## wurtzite AlN [P63mc], Se on N's site, charge -1, no free-carrier scattering, 1e20 defects/cm³, averaged over directions
PBEsol (partly with r2SCAN force constants) + T-matrix and Boltzmann transport results
remark: the same calculation in r2SCAN missed its lab check on dopants that give free carriers; the defect's scattering is probably a little low
lattice thermal conductivity κ_L at 200 K: 143 W/(m·K)
lattice thermal conductivity κ_L at 400 K: 83.4 W/(m·K)
lattice thermal conductivity κ_L at 600 K: 62.2 W/(m·K)

## reaction Ru(CH2CHCHCH2)(CO)3(g) + 9/16 chd(g) → Ru(s) + 15/16 C6H6(g) + 13/16 CH2CHCHCH2(g) + 3/2 CO2(g), chd: 1,3-cyclohexadiene
CCSD(T) with measured sublimation enthalpies results
enthalpy change of the reaction at 298 K: -0.80 eV

## SiOCH, modeled as methylated amorphous SiO₂ with 2.8 Si-CH₃ and 1.4 OH per nm², reaction O-H* + AlMe3 → O-AlMe2* + CH4 (AlMe3 = trimethylaluminium), surface cell area 1.45 nm², p = 10 Pa
transition-state theory on optB88-vdW//r2SCAN+rVV10 results
remark: r2SCAN+rVV10 missed its lab check on sticking probabilities; one patch of a glass that a learned potential made; the slab may have a lower form
log10 of the net rate per site in s⁻¹ at 150 °C, for this reaction in the absence of competing ones: 4.5
log10 of the net rate per site in s⁻¹ at 250 °C, for this reaction in the absence of competing ones: 4.4
log10 of the net rate per site in s⁻¹ at 350 °C, for this reaction in the absence of competing ones: 4.1
log10 of the net rate per site in s⁻¹ at 450 °C, for this reaction in the absence of competing ones: 3.6

## the reaction SiBr2I* → SiBrI* + Br* on Si-terminated Mo5Si3(110)
rev-vdW-DF2 results
remark: this method missed its lab check; the saddle has no imaginary mode on a rigid slab
reaction barrier measured from the adsorbed reactant: 0.39 eV

## gas-phase dissociative electron attachment e⁻ + MoCp(CO) → Mo(CO) + Cp⁻
r2SCAN-D4//ωB97X-D3(BJ) results
remark: not checked against measurements; a ground state's spin is unsure
reaction threshold energy from thermochemistry at 0 K: 2.15 eV

## low-density amorphous InGaZnO₄ (5.53 g/cm³), Zn atom (bonded to 5 O; to 3 O without the defect; 2.60 Å from the defect) at interstitial H (charge +1; as a hydroxyl; nearest metals Ga at 2.3 Å, Zn at 2.6 Å, Zn at 2.9 Å, Zn at 3.6 Å and Zn at 3.6 Å)
r2SCAN results
remark: such values missed their lab check; a learned potential made the glass; includes a lasting rearrangement of the glass
⁶⁷Zn C_Q: 30.2 MHz
asymmetry η_Q of the quadrupole coupling tensor: 0.43

## dissociation of adsorbed MoO₂Cl₂ into adsorbed MoOCl₂ and O on Mo/Si-terminated tetragonal MoSi₂(110)
rev-vdW-DF2 results
remark: it probably has a faster way to split
transition-state Mo–O bond length for the bond being broken: 2.28 Å
TS imaginary mode frequency with a frozen slab (absolute value): 133 cm-1
net Bader charge on the adsorbate in the activated complex: -2.14 e
E_ZPE(TS) − E_ZPE(IS): -0.03 eV

## La₂Si₂O₇ in non-crystalline form, reaction La-O + HF → La-F + H-O of one molecule with one La-O bond, lowest obtained in a survey of bonds of the same type
r2SCAN+rVV10 results
remark: this method missed its lab check on reaction energies; a learned potential made the glass; the search is unsure in glasses with a metal; the attacked bond doesn't fully break
ΔE_rxn (vs. free molecule + empty glass, negative = favourable): -2.69 eV

## SnI4 adsorbed on hydroxylated α-Al2O3(0001), with 15.3 bridging OH per nm², coverage 0.73 per nm², intact
r2SCAN+rVV10 results
shortest O-H···I hydrogen bond length, from surface H to acceptor I: 2.79 Å
maximum change in I–Sn bond length upon adsorption: 0.011 Å

## CH₃CH₂OH(a) → CH₃CH₂O(a) + H(a) on the W(110) facet
optB88-vdW//rev-vdW-DF2 results
remark: the same calculation in rev-vdW-DF2 missed its lab check
reaction barrier measured from the adsorbed reactant: 0.36 eV
TS energy vs. gas-phase reactant: -0.65 eV

## HfO2 on Si(001), added P atom (bonded to 3 Si at 2.29 to 2.35 Å; 0.5 Å into the Si from the interface) at a Si dangling bond (backed by three Si) with P in place of the Si (charge 0; 0.5 Å into the Si from the interface) in a stack
PBEsol ΔSCF on HSE06 geometries results
remark: atoms' shifts narrowly missed their lab check; one small model of the interface
P 2p3/2 binding energy relative to the Si valence band maximum, calibrated to one experimental peak: 128.77 eV

## elementary step Si₃H₈(ads) + F(ads) → SiH₃SiH₂SiH₂(ads) + HF(ads) on the Si-terminated (10-12) surface of NbSi₂
harmonic transition-state theory on optB88-vdW//rev-vdW-DF2 results
remark: the same calculation in rev-vdW-DF2 missed its lab check on barriers; a lower path, on which other bonds change too, may exist; only an estimate, as no saddle converged
log10 of the forward rate constant in site⁻¹ s⁻¹ at 200 °C and unit coverages: -4.4
log10 of the forward rate constant in site⁻¹ s⁻¹ at 300 °C and unit coverages: -1.3
log10 of the forward rate constant in site⁻¹ s⁻¹ at 400 °C and unit coverages: 0.9
log10 of the site-normalized backward rate constant in s⁻¹ at unit coverages, 300 °C: 3.3

## missing O atom with 2 H atoms added, near the boundary of amorphous Al₂O₃ on amorphous InGa₃Zn₂O₈, 0.4 Å into the a-Al₂O₃ from interface 2
HISS results
remark: one site in one model; includes a wider rearrangement of the stack; a lower structure may be missing; not checked against measurements
−ΔE for the capture of 2 free H atoms, with q = +2 before and after capture: 4.64 eV
E_b relative to 2 free H atoms (positive if bound), E_F at the CBM of a-InGa₃Zn₂O₈: 4.64 eV

## reaction Mo(PhEt)* → Mo(cyclo[C(CHCH3)CHCHCHCHCH])* + H* on Mo(321), PhEt: ethylbenzene
rev-vdW-DF2 results
remark: this method missed its lab check; the barrier may be too low, as DFT didn't follow the whole path
reaction barrier measured from the adsorbed reactant: 0.34 eV

## fcc Ca [Fm-3m], r2SCAN structure
HSE06 results
Fermi velocity averaged over the Fermi surface: 6.99 ×10⁵ m/s

## t-ZrO₂ (space group P42/nmc) with uncompensated vacancies on 4.69% of the O sublattice, variable-cell relaxation to zero stress, Zr₃₂O₆₁ supercell
r2SCAN results
remark: not checked against measurements
computed bandgap energy (counting any defect levels): 1.2 eV

## the gas-phase reaction ZnH(NEt2) → ZnH + NEt2
a collision-limit estimate on ωB97M(2)//PBE0-D3(BJ) results
remark: not checked against measurements
upper-limit estimate of log10(k_∞ / s⁻¹) at T = 200 °C: -16.0
upper-limit estimate of log10(k_∞ / s⁻¹) at T = 300 °C: -10.0
upper-limit estimate of log10(k_∞ / s⁻¹) at T = 400 °C: -5.9

## In-Ga-Zn oxide (amorphous, 2:1:1 metal atomic ratio), Ga atom (bonded to 4 O; 3.54 Å from the defect) at interstitial H (charge +1; as a hydroxyl; nearest metals In at 2.4 Å, In at 2.5 Å, Ga at 2.6 Å, In at 2.8 Å and In at 3.0 Å)
r2SCAN results
remark: not checked against measurements; a learned potential made the glass; without the cell's charged background, about 0.2 eV higher per unit of positive charge; with the core hole its sign may differ
initial-state ΔBE(Ga 1s) vs. the Ga mean in the defect-free film: -0.20 eV
Ga 1s binding energy shift in the initial-state approximation, relative to the same atom without the defect: 0.01 eV

## (0001) surface of β-Si₃N₄ with 6.0 OH and 6.0 NH groups per square nanometre, reaction C3H9OSi* + H* → C3H10OSi at a full inhibitor layer of (dimethylamino)trimethylsilane (bound by SiMe3(NMe2) + H* → SiC3H9* + C2H7N; 2.0 per nm²), supercell area of 1.50 nm²
optB88-vdW//r2SCAN+rVV10 results
remark: r2SCAN+rVV10 missed its lab check on layers' densities and losses; the product isn't quite the equation's; the slab has a lower form
reaction energy after desorption of the gaseous product: 4.30 eV

## dissociation of adsorbed AlH₂(N(CH₃)₂) into adsorbed AlH(N(CH₃)₂) and an adsorbed H atom on the Al/Rh-terminated (110) surface of RhAl
RPBE//rev-vdW-DF2 results
reaction barrier measured from the adsorbed reactant: 0.03 eV
TS energy vs. gas-phase reactant: -2.50 eV

## dissociation of an isolated GeCl₂I molecule into GeCl₂ and I⁻ upon capture of a free electron
r2SCAN-D4//ωB97X-D3(BJ) results
remark: not checked against measurements
reaction threshold energy from thermochemistry at 0 K: -2.01 eV

## gaseous ZnMe(hmds), name: (bis(trimethylsilyl)amido)(methyl)zinc
r2SCAN-D4//ωB97X-D3(BJ) results
remark: not checked against measurements
first vertical ionization energy: 7.95 eV
adiabatic IE: 7.65 eV

## P21/c ZrO₂ with 6.25% of the cations replaced by Sc, charge-balanced by O vacancies at 1.56% site concentration, Zr₃₀Sc₂O₆₃ SQS supercell, one configuration, matched to the polar phase's (111) plane at +3% biaxial strain, own lowest-energy orientation
r2SCAN+rVV10 results
⟨Z*⟩ of Sc: 3.92 e
⟨Z*⟩ of Zr: 5.28 e
⟨Z*⟩ of O: -2.64 e

## w-ZnO:Cd with Cd at 25% of cation sites, (0001) thin film under +3% biaxial strain, one quasirandom Zn₃₆Cd₁₂O₄₈ supercell, monodomain state
LDA results
remark: the same calculation in r2SCAN+rVV10 missed its lab check; the gap is narrow, which makes responses unsure
substrate-clamped piezoelectric constant d33,f in the out-of-plane direction: 13.83 pm/V

## single C atom inserted into amorphous Ru₅₀Ta₅₀, in one cell, at the most stable site, with nearby atoms Ru 2.17, Ta 2.17, Ru 2.18, Ta 2.20, Ta 2.28, Ta 2.31, Ta 2.37 Å away, without zero-point energy
PBEsol on rescaled r2SCAN geometries results
remark: not checked against measurements; a learned potential made the glass
solution energy at the most stable site (per atom, from diamond): -1.03 eV

## surface step AlH(CH₃)₂Cl* + RuCl₃* → Ru(CH₃)Cl₃* + AlH(CH₃)Cl* on the aluminum-terminated (100) face of RuAl
rev-vdW-DF2 results
remark: this method puts whole depositions too far uphill; a bond is so stretched that an adsorbate may be little more than its pieces
Δ_rE for separately adsorbed species: -0.30 eV

## tungsten-doped R3m InGaZnO₄ with a dopant concentration of 3.1×10²¹ cm⁻³ (25% of the zinc sites), layered Ga/Zn ordering, periodically repeated neutral impurities of C_s symmetry, r2SCAN lattice of the pure host crystal, spin-orbit coupling not included
HSE06 on r2SCAN geometries results
remark: not checked against measurements; another form is close in energy, and other methods may prefer it; one dopant per cell can't show mixed charge states
number of free electrons donated by each dopant atom: 1

## one N atom replacing one O atom in amorphous In-Zn oxide (In:Zn atomic ratio 5:1), at an O site originally bonded to Zn at 2.04 Å, In at 2.27 Å, In at 2.32 Å, In at 2.43 Å, In at 2.53 Å
r2SCAN results
remark: a learned potential made the glass; not checked against measurements, and a related check on crystals missed; one site in one model
(-/+) thermodynamic transition level above the valence band edge: 0.70 eV

## polar orthorhombic (Pca21) ZrO₂ with Y on 3.12% of the cation sites and F on 1.56% of the anion sites, stress-free, one Zr₃₁YO₆₃F SQS, monodomain, 1 = long axis, 3 = polarization direction with fluorite as the nonpolar reference
r2SCAN+rVV10 results
remark: not checked against measurements
d33: -2.6 pm/V
d31: -2.4 pm/V
d32: -3.1 pm/V
d15: -2.9 pm/V
d24: 8.3 pm/V
effective piezoelectric coefficient d33,f of a clamped film along c: -4.35 pm/V

## reactant complex of the gas-phase reaction HN(CH3)2 + Si(OCH3)(OSiH3)3 → CH3OH + Si(OSiH3)3(N(CH3)2), singlet; second reactant: a molecular model of a methoxy group; surface modeled: silica
PBE0-D3(BJ)//ωB97X-D3(BJ) results
remark: not checked against measurements
H(298 K) − ΣH(free reactants, 298 K): -27.1 kJ/mol

## 4H-carborundum [P6₃mc, #186], substitutional B impurity at the Si site complexed with a C vacancy, 4H polytype, charge 0, spin 1/2, on the hexagonal site of C and the quasi-cubic site of Si, about Cs symmetry, nucleus: Si with 3 C at 1.88 to 1.93 Å, 3.11 Å from the atom with the most spin, mean of 2 alike
r2SCAN on HSE06 geometries results
local spin population from Voronoi analysis: 0.092 electrons

## single gas-phase pair of neutral Na and Br atoms, lowest electronic state found, relative to the separated-atom limit
scalar-relativistic LDA results
remark: not checked against measurements
E_int at R = 0.2 Å: 7388.5 eV
E_int at R = 0.25 Å: 4657.4 eV
E_int at R = 0.3 Å: 3052.0 eV
E_int at R = 0.35 Å: 2071.2 eV
E_int at R = 0.4 Å: 1454.1 eV
E_int at R = 0.45 Å: 1055.1 eV